[r²SCAN] IrCu5Al6 intermetallic [Immm]: occupation n_5d per Ir atom = 8.3, normalized first moment of the occupied Ir 5d projected density of states about EF = -3.83 eV, occupation n_3d per Cu atom = 9.7, normalized first moment of the occupied Cu 3d projected density of states about EF = -4.41 eV, occupation n_3p per Al atom = 2.5, normalized first moment of the occupied Al 3p projected density of states about EF = -4.88 eV
[r²SCAN] YMgSi2 [I41/amd]: free-carrier plasma frequency = 3.08 eV, r.m.s. Fermi speed = 5.61 ×10⁵ m/s, ρ·λ = 32.6 ×10⁻¹⁶ Ω m², lowest plasma frequency ωp = 1.85 eV, maximum plasma frequency = 3.54 eV, ρλ product along the best axis = 25.8 ×10⁻¹⁶ Ω m²